{"compound": "N on O's site in amorphous In-Ga-Zn oxide (In:Ga:Zn = 2:1:1)", "system": "at an O site originally bonded to In at 2.10 Å, In at 2.17 Å, In at 2.19 Å, In at 2.38 Å", "method": "DD-PBE0", "remark": "a learned potential made the glass; not checked against measurements, and a related check on crystals missed; one site in one model; includes a lasting rearrangement of the glass", "transition level below conduction band (+1/-1) [eV]": 1.40, "transition level above valence band (+1/-1) [eV]": 1.91}
{"compound": "a-InGaZnO4 with interstitial O", "system": "site with a peroxide configuration at q = 0, O–Ga = 1.91 Å and O–In = 2.13 Å on one O, O–In = 2.19 and 2.33 Å on the other", "method": "HSE06", "remark": "a learned potential made the glass; not checked against measurements, and a related check on crystals missed; a single hole may be bound too weakly; one site in one model", "transition level below conduction band (0/-1) [eV]": 0.68, "transition level above valence band (0/-1) [eV]": 1.88}
{"compound": "substitutional N on the O site in amorphous In-Ga-O (In:Ga = 1:2)", "system": "in place of an O atom that had three Ga nearest neighbors at 1.87, 1.88 and 2.04 Å", "method": "HSE06", "remark": "a learned potential made the glass; not checked against measurements, and a related check on crystals missed; a single hole may be bound too weakly; one site in one model", "transition level below conduction band (+1/0) [eV]": 0.82, "transition level below conduction band (0/-1) [eV]": 0.86, "transition level above valence band (+1/0) [eV]": 2.14, "transition level above valence band (0/-1) [eV]": 2.10}
{"compound": "self-trapped-hole peroxide state (q = +2) in a-In-Ga-Zn-O with In:Ga:Zn = 3:1:1", "system": "on atoms up to a few Å from an O site at the VB top, whose original bonds measured 1.93 Å to Zn and 2.15, 2.22 and 2.26 Å to In", "method": "DD-PBE0", "remark": "a learned potential made the glass; not checked against measurements, and a related check on crystals missed; one site in one model", "transition level below conduction band (+2/0) [eV]": 1.74, "transition level above valence band (+2/0) [eV]": 1.37}
{"compound": "single F-for-O substitution in an amorphous oxide with cation composition In:Ga:Zn = 3:1:2", "system": "parent site O, CN = 4: Ga (1.95 Å), In (2.08, 2.19, 2.27 Å)", "method": "DD-PBE0", "remark": "a learned potential made the glass; not checked against measurements; one site in one model", "transition level below conduction band (+1/-1) [eV]": 0.11}
{"compound": "single N-for-O substitution in an amorphous oxide with cation composition In:Ga:Zn = 1:1:2", "system": "parent site O, CN = 4: Ga (1.83 Å), Zn (1.95, 1.97, 2.05 Å)", "method": "HISS", "remark": "a learned potential made the glass; not checked against measurements, and a related check on crystals missed; a single hole may be bound too weakly; one site in one model", "transition level below conduction band (+1/0) [eV]": 2.11, "transition level below conduction band (0/-1) [eV]": 1.64, "transition level above valence band (+1/0) [eV]": 1.36, "transition level above valence band (0/-1) [eV]": 1.83}
{"compound": "H interstitial in 10:1:1 (In:Ga:Zn) amorphous In-Ga-Zn oxide", "system": "site-averaged", "method": "HSE06 (relaxed in HSE06)", "remark": "a learned potential made the glass; not checked against measurements; the RPA puts such levels lower in energy; some of its traps are shallow in r2SCAN, and may ionise in a larger cell", "transition level below conduction band (+1/-1, after any downhill hop at each charge) [eV]": -1.09}
{"compound": "H interstitial in 2:1:2 (In:Ga:Zn) amorphous In-Ga-Zn oxide", "system": "site-averaged", "method": "HSE06", "remark": "a learned potential made the glass; not checked against measurements; the RPA puts such levels lower in energy; some of its traps are shallow in r2SCAN, and may ionise in a larger cell", "transition level below conduction band (+1/-1) [eV]": -0.80, "transition level below conduction band (+1/-1, after any downhill hop at each charge) [eV]": -0.80}
{"compound": "O interstitial in 4:2:3 (In:Ga:Zn) amorphous In-Ga-Zn oxide", "system": "at a site where it rests at charge 0 as a peroxide ion, with O bonded to Zn at 1.91 Å, Zn at 2.05 Å, and O bonded to In at 2.13 Å, In at 2.28 Å, In at 2.52 Å", "method": "r2SCAN", "remark": "a learned potential made the glass; not checked against measurements, and a related check on crystals missed; the RPA puts such levels lower in energy; one site in one model", "transition level below conduction band (0/-2) [eV]": 0.28}
{"compound": "O interstitial in amorphous Ga-Zn-O (Ga:Zn = 2:1)", "system": "at a site where it rests at charge 0 as a peroxide ion, with O bonded to Ga at 1.89 Å, Ga at 2.00 Å, Zn at 2.45 Å, and O bonded to Zn at 1.97 Å, Ga at 2.07 Å", "method": "HISS", "remark": "a learned potential made the glass; not checked against measurements, and a related check on crystals missed; a single hole may be bound too weakly; one site in one model", "transition level below conduction band (0/-1) [eV]": 1.17, "transition level below conduction band (-1/-2) [eV]": 2.45, "transition level above valence band (0/-1) [eV]": 3.07, "transition level above valence band (-1/-2) [eV]": 1.79}
{"compound": "O-vacancy defect in a-In-Ga-Zn-O of metal composition In:Ga:Zn = 5:1:6 (atomic)", "system": "162-atom cell, configuration 5", "method": "HSE06", "remark": "a learned potential made the glass; not checked against measurements; the RPA puts such levels lower in energy", "transition level below conduction band (+2/0, between each charge's most stable site) [eV]": -0.34}
{"compound": "single F-for-O substitution in an amorphous oxide with cation composition In:Ga:Zn = 2:2:1", "system": "O site, originally CN = 3 with r(O–Ga) = 1.83, 1.99 Å and r(O–In) = 2.14 Å", "method": "HSE06 (relaxed in HSE06)", "remark": "a learned potential made the glass; not checked against measurements; one site in one model", "transition level below conduction band (+1/-1) [eV]": -0.79}